## ordered Cd₀.₂₅Hg₀.₇₅S (R3m, rhombohedral), -2.4% axial strain in the [11-20] direction
r²SCAN results
mean transverse strain ε_trans: 0.881 %

## ordered ZnS₀.₆Se₀.₄ (R3m, rhombohedral), -2.25% axial strain in the [0001] direction
r²SCAN results
mean transverse strain ε_trans: 0.563 %

## CoNb₆ (I4/mmm, tetragonal), +1.5% axial strain in the [001] direction
r²SCAN results
mean transverse strain ε_trans: -0.467 %

## V₂Se (P4/nmm, tetragonal), +0.8% axial strain in the [001] direction
r²SCAN+D3(BJ) results
mean transverse strain ε_trans: -0.060 %

## ordered Sc₀.₅In₀.₅N (P3m1, trigonal), -3.6% axial strain in the [0001] direction
r²SCAN results
mean transverse strain ε_trans: 1.180 %

## In₃Ag₂Co₂Sb₃ (P3m1, trigonal), -3.6% axial strain in the [1-100] direction
r²SCAN results
mean transverse strain ε_trans: 1.508 %

## Ba2ZrS2Te2 (I4/mmm), +1.5% uniaxial strain along [001]
HSE results
mean transverse strain ε_trans: -0.178 %

## V₂IrNi₂Si₄ (P3m1, trigonal), -2% axial strain in the [0001] direction
GGA-PBEsol results
mean transverse strain ε_trans: 0.722 %

## Be2HgZn2Se5 (R3m), -0.75% uniaxial strain along [11-20]
r²SCAN results
mean transverse strain ε_trans: 0.209 %

## Ta₇Co₆ mu phase, +1% axial strain in the [0001] direction
r²SCAN results
mean transverse strain ε_trans: -0.277 %

## 1T-HfS₂ (P-3m1, trigonal), -2% axial strain in the [0001] direction
HSE06+D3 results
mean transverse strain ε_trans: 0.062 %

## Sc3As2Se (P-3m1), +0.5% uniaxial strain along [11-20]
r²SCAN results
mean transverse strain ε_trans: -0.121 %

## IrAgCu₂Al₄ (P3m1, trigonal), +0.8% axial strain in the [0001] direction
r²SCAN results
mean transverse strain ε_trans: -0.151 %

## Pt₅Sn₂ (P4/mmm, tetragonal), -1% axial strain in the [110] direction
r²SCAN results
mean transverse strain ε_trans: 0.327 %

## ZnInF₆ (R-3, rhombohedral), -1.2% axial strain in the [0001] direction
r²SCAN results
mean transverse strain ε_trans: 0.703 %

## TiIr2Ga (I4/mmm), -3% uniaxial strain along [001]
r²SCAN results
mean transverse strain ε_trans: 1.017 %

## stannite-type CuMn2InSe4 (I-42m), +0.5% uniaxial strain along [110]
HSE results
mean transverse strain ε_trans: -0.176 %

## Al₄B₃P₃As₄ (R3m, rhombohedral), +0.75% axial strain in the [0001] direction
r²SCAN results
mean transverse strain ε_trans: -0.150 %

## ordered GaTe₀.₅S₀.₅ (P-3m1, trigonal), -0.8% axial strain in the [1-100] direction
HSE06+D3 results
mean transverse strain ε_trans: 0.321 %

## YLuAl2O6 (P-3m1), -1% uniaxial strain along [1-100]
r²SCAN results
mean transverse strain ε_trans: 0.319 %

## TiTa2Mo5 (I4/mmm), -1.6% uniaxial strain along [110]
r²SCAN results
mean transverse strain ε_trans: 0.630 %

## Ge₂Te₃ (P-31m, trigonal), +0.5% axial strain in the [0001] direction
r²SCAN+rVV10 results
mean transverse strain ε_trans: -0.073 %

## Sr3Bi2Se6 (R-3m), -2.4% uniaxial strain along [1-100]
r²SCAN+D3(BJ) results
mean transverse strain ε_trans: 0.761 %

## V5Cr3 (P4/mmm), +2% uniaxial strain along [110]
r²SCAN results
mean transverse strain ε_trans: -0.949 %

## Bi₄As₂Se₃ (P-3m1, trigonal), +0.75% axial strain in the [1-100] direction
HSE06+D3 results
mean transverse strain ε_trans: -0.215 %

## CsEuTe2 (P63/mmc), -2.4% uniaxial strain along [0001]
GGA-PBEsol results
mean transverse strain ε_trans: 1.050 %

## NbVRu₄Zn₂ (P4/mmm, tetragonal), -0.5% axial strain in the [110] direction
r²SCAN results
mean transverse strain ε_trans: 0.154 %

## Ag₁₂CuIn₃ (P4/mmm, tetragonal), +2.4% axial strain in the [110] direction
r²SCAN results
mean transverse strain ε_trans: -0.874 %

## C₇H₅P (Pc, monoclinic), +0.5% axial strain in the [010] direction
HSE06+D3 results
remark: doubtful: the cell may not be fully relaxed
mean transverse strain ε_trans: 0.007 %

## BaPt₃Cu₂ (P6/mmm, hexagonal), +2.4% axial strain in the [0001] direction
r²SCAN results
mean transverse strain ε_trans: -0.655 %

## URuGa₅ (P4/mmm, tetragonal), +0.8% axial strain in the [001] direction
GGA-PBEsol results
mean transverse strain ε_trans: -0.294 %

## Hf₂N (I4₁/amd, tetragonal), +0.8% axial strain in the [110] direction
r²SCAN results
mean transverse strain ε_trans: -0.259 %